Ta6MnSn2 [P-62m] by r²SCAN => volume-normalized absorption cross section of a small nanosphere in water (400–700 nm) 12 μm²/μm³, volume-normalized absorption cross section of a small nanosphere in water (700–1350 nm) 4.2 μm²/μm³
NpBr3·6H2O [P2/c] by r2SCAN+rVV10 => average partial charge on neptunium by Bader partitioning 2.26 e, average partial charge on oxygen by Bader partitioning -1.24 e, average partial charge on hydrogen by Bader partitioning 0.61 e, average partial charge on bromine by Bader partitioning -0.71 e